Simulation summary

1. Al3 In3 N4 P2 [P3m1]: DFT-LDA (remark: doubtful: it includes the strain energy of another functional's geometry) enthalpy of formation -0.43 eV/atom
2. Au2O3 [Fdd2]: DFT (PBE) (remark: doubtful: it includes the strain energy of another functional's geometry) enthalpy of formation -0.04 eV/atom [experimental value: formation enthalpy -13 kJ/mol]
3. Ge3 N8 Si3 [Cc]: MACE-MPA-0+D3(BJ) (machine-learned potential) enthalpy of formation -0.74 eV/atom
4. Cd4 S1 Se1 Te4 Zn2 [C2]: DFT-LDA enthalpy of formation -0.44 eV/atom